First-principles data

Compound  Symmetry  System  Functional  Result
Co4PdPt2Mn2  C2/m  -  HISS  density of states within about 0.4 eV of the Fermi level 0.298 states/eV per atom; spin polarisation near the Fermi level -36.19 %; largest spin moment on one atom 4.116 μB
CaNi3O4  Pm-3n  V_Ca⁰ center, 32-atom cell  r2SCAN meta-GGA  mean outward shift of the defect site's first shell of neighbours 0.015 Å; largest shift of a host atom 0.065 Å
HfPbS2Te2  -  sheet  DFT (PBEsol)  density of states within about 0.4 eV of the Fermi level 0.479 states/eV per atom
Nb2W2S7Se  P3m1  Sb_S center (site 7 of 7), 4.76% Sb  r²SCAN+D3(BJ)  density of states within about 0.4 eV of the Fermi level 0.364 states/eV per atom